Calculated properties

Calculations on inverse spinel Mg2SnO4 (Imma, No. 74) with DFT-HSE06 (remark: doubtful: it includes the strain energy of another functional's geometry) yield a formation energy from the elements of -2.4 eV atom⁻¹. Calculations on Ba2Bi2O2S3 (C2/m) with DFT-PBEsol yield a formation energy from the elements of -1.6 eV atom⁻¹. With DFT (LDA), we obtain for Ag1 C1 F3 O3 S1 (R-3, No. 148) a formation energy from the elements of -1.4 eV atom⁻¹. With MS-B86bl, we obtain for HfVB2 (Amm2) a formation energy from the elements of -0.7 eV atom⁻¹. Calculations on B3 C1 Y2 (Imm2, No. 44) with DFT-r2SCAN yield a formation energy from the elements of -0.5 eV atom⁻¹. With DFT-r2SCAN, we obtain for In1 Sc2 Zn1 (P4/mmm, No. 123) a formation energy from the elements of -0.5 eV atom⁻¹. Calculations on Ca1 N1 Nb1 O2 (P4mm, No. 99) with RPA@r2SCAN yield a formation energy from the elements of -2.4 eV atom⁻¹. Calculations on Ba2ZnO3 (Immm) with SevenNet-l3i5 (machine-learned potential) yield a formation energy from the elements of -2.1 eV atom⁻¹.